Simulation summary

| Crystal | Symmetry | System | Method | Remark | Zr-91 spin-dipolar hyperfine constant A$_{dip}$ (A∥ = A$_{iso}$ + 2A_dip) [MHz] |
|---|---|---|---|---|---|
| m-ZrO$_{2}$ | - | F-on-O substitution paired with F at an interstitial site, charge +1, spin 1/2, on the O site with 3 Zr at a mean 2.09 Å, about C1 symmetry, nucleus: Zr with 7 O at 2.06 to 2.32 Å and 1 F at 2.18 Å, 2.24 Å from the atom with the most spin | r2SCAN on HSE06 geometries | the isotropic part lacks core polarization; in a test radical the isotropic part was over 25% off the all-electron value | -1.37 |
| HfZrO$_{4}$ | Pc, #7 | F-on-O substitution paired with an Y-on-Hf substitution, polar orthorhombic phase, Hf and Zr in alternate (001) planes, charge -1, spin 1/2, on the O site with 1 Hf and 2 Zr at a mean 2.11 Å, about C1 symmetry, nucleus: Zr with 6 O at 2.11 to 2.39 Å and 1 F at 2.18 Å, with the most spin | r2SCAN on HSE06 geometries | hardly checked against measurements for such a metal; this charge is never the stable one; the orbital term is left out, and may be large; the isotropic part lacks core polarization; in a test radical the isotropic part was over 25% off the all-electron value | -11.1 |